Calculated properties

formula	space group	theory	result
tetragonal La2MnN2	I4/mmm, tetragonal	r2SCAN	density ρ 6.64 g/cm3; energy above the convex hull of competing phases -46 meV atom⁻¹; cohesive energy per atom 5.40 eV atom⁻¹; density of states at the Fermi energy 0.22 per eV per atom
hexagonal ScFe	P6/mmm, hexagonal	r2SCAN	density ρ 4.56 g/cm3; energy above the convex hull of competing phases 296 meV atom⁻¹; cohesive energy per atom 4.17 eV atom⁻¹; density of states at the Fermi energy 0.71 per eV per atom
triclinic BaFeSn	P-1, triclinic	r2SCAN	density ρ 5.67 g/cm3; energy above the convex hull of competing phases 63 meV atom⁻¹; cohesive energy per atom 3.82 eV atom⁻¹; density of states at the Fermi energy 0.45 per eV per atom
cubic Cu2MgMn3O8	P4_332, cubic	r2SCAN+U	density ρ 5.16 g/cm3; energy above the convex hull of competing phases 1 meV atom⁻¹